When PtCo (CuAu type, P4/mmm) is measured, the saturation moment per atom is 1 μB (0 K, ordered state). rev-vdW-DF2 predicts that rhombohedral PtCo in R-3m has a magnetization M of 1.0 μ_B/atom.
HSE06@PBE predicts that monoclinic barium disulfide (010) in C2/c (7.2 Å slab) has an ionization energy of 4.2 eV.
PBEsol gives orthorhombic HgCd4Te3Se2 in Imm2 a formation energy of -0.4 eV/atom.
PBEsol predicts that orthorhombic PdLi2O2 (010) in Immm (5.7 Å slab) has an ionization energy of 4.2 eV.
PBE predicts that rhombohedral AlGaIn2Sb4 (11-20) in R3m (6.8 Å slab) has a surface energy σ of 0.4 J m-2.
r²SCAN+D3(BJ) gives Si substituting for Sb in Mg6GaSb in Pmm2 (1 in 4) a density of states within about 0.4 eV of the Fermi energy of 0.404 states/eV per atom.
PBE predicts that rhombohedral AlGa2In2P5 (11-20) in R3m (6.0 Å slab) has an ionization energy of 5.4 eV.
PET-OMat-S (machine-learned potential) gives monoclinic Ni2Mo3 in C2/m a volume of 14 Å^3/atom.